DFT results

HSE06 predicts that the (001) Cu₄Au₅ surface in I4/mmm, #139 (7.3 Å film) (remark: doubtful) has a D(E) averaged from about 0.2 eV below to about 0.2 eV above EF of 0.202 states/eV per atom.

v2-sregTM gives the (010) NiCoAs surface in Pnma, #62 (7.0 Å film) a D(E) averaged from about 0.2 eV below to about 0.2 eV above EF of 0.717 states/eV per atom.